Calculated properties

Crystal; Functional; Remark; Transition-state energy without ZPE or thermal corrections vs. the free reactants (singlet route, step 1 of 2) [kJ/mol]
the gas-phase ligand exchange Mo(CH2CHCH2)4 + AlCl3 → Mo(CH2CHCH2)3Cl + Al(CH2CHCH2)Cl2; ωB97M-V on a saddle from the learned potential OrbMol-v2; "not checked against measurements; DFT didn't confirm this saddle"; -17.6